First-principles data

K4CuP2S8 in P-1, triclinic by GW (G0W0 from r2SCAN) => computed band gap Eg 2.31 eV
Zr6GaZn in P-6m2, hexagonal by DFT-LDA (remark: doubtful: it includes the strain energy of another functional's geometry) => E_form -0.22 eV per atom
Ca2AsPS6 in R3, rhombohedral by MACE-MPA-0+D3(BJ) (machine-learned potential) (remark: without LO-TO splitting) => ω_max(Γ) 516 cm-1
TiSnPtS6 in R3, rhombohedral, at 6 GPa by HSE06+D3(BJ) => computed direct band gap 1.017 eV
Sn4CdPbS2Te4 in Cm, monoclinic by r2SCAN meta-GGA => lowest optical phonon frequency at Γ (imaginary shown as negative) 30.77 cm-1
TiNbRu3Al in Amm2, orthorhombic by PET-MAD-S 1.6 (machine-learned potential) => bulk elastic modulus 195 GPa
B2PAs in P-4m2, tetragonal, at 16 GPa by r2SCAN+D3(BJ)-ATM => computed band gap Eg 1.18 eV
AlGaSe3 in Cc, monoclinic by DFT-LDA => mh* (harmonic average over directions) 0.422 m_0, energy of mixing ΔE_mix (reference states: Ga2Se3 and Al2Se3, both in space group I41md) 1.731 meV per atom